r2SCAN+rVV10 run on strontium hexaborate (space group P3_1, No. 144) finished: energy of formation = -2.7 eV per atom